{"formula": "Fe2Zn11", "sg": "I-43m, no. 217", "xc": "DFT-r2SCAN", "net magnetization [μB/atom]": 0.28}
{"formula": "Ge17InN18Zr36", "sg": "P-6m2, no. 187", "xc": "DFT-r2SCAN", "net magnetization [μB/atom]": 0.00}
{"formula": "Ca2CdPSb", "sg": "Cmc21, no. 36", "xc": "DFT-r2SCAN", "net magnetization [μB/atom]": 0.00}
{"formula": "AgCu4Sc5", "sg": "P4/mmm, no. 123", "xc": "r2SCAN+rVV10", "net magnetization [μB/atom]": 0.00}
{"formula": "In4GeS3", "sg": "I4/mmm", "xc": "DFT-r2SCAN", "net magnetization [μB/atom]": 0.00}
{"formula": "AlPd5Zn2", "sg": "Pbam, no. 55", "xc": "DFT-r2SCAN", "net magnetization [μB/atom]": 0.00}
{"formula": "Ti4C3", "sg": "C2/m", "xc": "r2SCAN+rVV10", "net magnetization [μB/atom]": 0.00}
{"formula": "BaGe2P2", "sg": "P42mc, no. 105", "xc": "r2SCAN+rVV10", "net magnetization [μB/atom]": 0.00}
{"formula": "GaP3Sr3", "sg": "Cmce, no. 64", "xc": "r2SCAN+rVV10", "net magnetization [μB/atom]": 0.00}
{"formula": "As4CdSn2Zn", "sg": "I-4, no. 82", "xc": "r2SCAN+rVV10", "net magnetization [μB/atom]": 0.00}
{"formula": "MnCo3Ge2", "sg": "P-3m1", "xc": "DFT-r2SCAN", "net magnetization [μB/atom]": 1.03}
{"formula": "Al3CHf3", "sg": "Fd-3m, no. 227", "xc": "DFT-r2SCAN", "net magnetization [μB/atom]": 0.00}
{"formula": "Ag4CrGa3O32S8", "sg": "C2/m, no. 12", "xc": "r2SCANh", "remark": "the magnetic order is undecided", "net magnetization [μB/atom]": 0.06}
{"formula": "orthorhombic CrDyO3", "xc": "DFT-r2SCAN", "remark": "4f moments left out", "net magnetization [μB/atom]": 0.00}
{"formula": "Pd2PbBi", "sg": "Cm", "xc": "DFT-r2SCAN", "net magnetization [μB/atom]": 0.00}
{"formula": "CuHf", "sg": "Cmcm, no. 63", "xc": "DFT-r2SCAN", "net magnetization [μB/atom]": 0.00}